ZrPtSi (space group F-43m), (110) surface, 10.8 Å film / DFT-PBE / γ_surf 1.96 J/m2
TiTaN (space group Cmmm), (100) surface, 7.0 Å film / DFT-PBE / γ_surf 2.26 J/m2
delafossite CuInO2 (space group R-3m), (11-20) surface, 6.6 Å film / MACE-MPA-0 (machine-learned potential) / γ_surf 0.81 J/m2
(110)-oriented ZrTiSi4 surface (space group F222, No. 22), 8.5 Å thin film / DFT-r2SCAN (remark: doubtful: it includes the strain energy of another functional's geometry) / γ_surf 2.06 J/m2